First-principles data

TaSn3S5Te2Se in Pm by r²SCAN (remark: doubtful: it includes the strain energy of another functional's geometry) → TaSn3S5Se3–TaSn3S5Te3 mixing energy (Pm endmembers as reference) 4.834 meV/atom